Computed values

BEEF-vdW on rev-vdW-DF2 geometries run on unmodified iridium (111), ordered monolayer of the phosphonic acid C11H26NO3P (R-PO(OH)2 → RPO3H* + ½ H2, R = 11-aminoundecyl), 3.93 × 10¹⁴ molecules/cm², 1 per cell (remark: not checked against measurements) finished: work function of the surface without the monolayer = 5.71 eV
r²SCAN+rVV10 on rev-vdW-DF2 geometries run on unmodified aluminum (111), ordered monolayer of the carboxylic acid C12H24O3 (R-COOH → RCOO* + ½ H2, R = 11-hydroxyundecyl), 4.15 × 10¹⁴ molecules/cm², 2 per cell (remark: not checked against measurements) finished: work function of the surface without the monolayer = 4.15 eV
optB88-vdW on rev-vdW-DF2 geometries run on unmodified tungsten (110), ordered monolayer of the carboxylic acid C12H22O2 (R-COOH → RCOO* + ½ H2, R = undec-10-enyl), 4.04 × 10¹⁴ molecules/cm², 2 per cell (remark: not checked against measurements; noisy by about 0.05 eV) finished: work function of the surface without the monolayer = 5.07 eV
optB88-vdW on rev-vdW-DF2 geometries run on unmodified copper (110), ordered monolayer of the amine C8H19N (R-NH2 → RNH2*, R = octyl), 3.72 × 10¹⁴ molecules/cm², 1 per cell (remark: not checked against measurements; noisy by about 0.05 eV) finished: work function of the surface without the monolayer = 4.75 eV
r²SCAN+rVV10 on rev-vdW-DF2 geometries run on unmodified silver (111), ordered monolayer of the thiol C11H24OS (R-SH → RS* + ½ H2, R = 11-hydroxyundecyl), 3.97 × 10¹⁴ molecules/cm², 2 per cell (remark: not checked against measurements) finished: work function of the surface without the monolayer = 4.55 eV
BEEF-vdW on rev-vdW-DF2 geometries run on bare Ta(110), ordered monolayer of the carboxylic acid C12H24O3 (R-COOH → RCOO* + ½ H2, R = 11-hydroxyundecyl), 3.72 molecules per nm², 2 per cell (remark: not checked against measurements) finished: work function of the surface without the monolayer = 5.01 eV
optB88-vdW on rev-vdW-DF2 geometries run on clean (110) facet of RuAl, ordered monolayer of the thiol C12H10S (R-SH → RS* + ½ H2, R = biphenyl-4-yl), 3.19 × 10¹⁴ molecules/cm², 2 per cell (remark: not checked against measurements; r2SCAN+rVV10's magnetism here may be an artefact; noisy by about 0.05 eV) finished: work function of the surface without the monolayer = 4.92 eV
optB88-vdW on rev-vdW-DF2 geometries run on clean (100) facet of TiN, ordered monolayer of the phosphonic acid C12H24F3O3P (R-PO(OH)2 → RPO3H* + ½ H2, R = 12,12,12-trifluorododecyl), 3.74 × 10¹⁴ molecules/cm², 1 per cell (remark: not checked against measurements; noisy by about 0.05 eV) finished: work function of the surface without the monolayer = 3.20 eV